Within LDA, Sc3InN4 (Cmmm) is found to have a volume of 11.3 Å³ per atom.
Ti2PtZn (P4mm) was studied in MACE-MPA-0 (machine-learned potential), where its volume equals 15.5 Å³ per atom.
tetrabromostannane (P2_1/c) was studied in HSE06@PBE, where its calculated smallest direct gap equals 3.690 eV.
Within PBE+U, GdRhAgIn3 (Pmma) is found to have a volume of 22.2 Å³ per atom.
Within PET-OMat-S+D3(BJ) (machine-learned potential), YGdO3 (P3m1) (+1% axial strain in the [1-100] direction) is found to have a volume of 13.8 Å³ per atom.
Within LDA, SnSeTe (P3m1) is found to have a formation energy of -0.22 eV per atom.
HfSSe (P3m1) was studied in PET-OMAD-S+D3(BJ) (machine-learned potential), where its lowest optical phonon at the zone centre (negative if imaginary) equals 114.0 cm⁻¹.
Within PBEsol, Pb2TiSnO6 (Pmm2) (P = 6 GPa) is found to have a calculated smallest direct gap of 2.451 eV.
MoReS3Te (P3m1) was studied in SCAN (remark: doubtful: it includes the strain energy of another functional's geometry), where its formation energy equals -0.40 eV per atom.
Al2InN3 (P-3m1) (+1% (0001) biaxial strain) was studied in LDA, where its hole mass (harmonic mean over directions) equals 0.775 m_e.
Hf2Zr2NbN5 (I4/mmm) was studied in LDA, where its density of states within about 0.2 eV of the Fermi level equals 0.311 states/eV per atom.
Within PBEsol, indium mononitride (P-6m2) is found to have a density of states within about 0.2 eV of the Fermi level of 0.169 states/eV per atom, a mean Fermi velocity of 4.104 10⁵ m/s and an energy relative to the wurtzite structure of 538.4 meV/atom.